First-principles data

Sn2BO3Br in P321 by r2SCAN meta-GGA => atomic volume 19 A^3/atom
zinc-blende HgSe in F-43m, -0.5% uniaxial strain along [111] by DFT-LDA => energy relative to the unstrained structure 0.129 meV/atom, uniaxial tensile stress (negative in compression) -0.296 GPa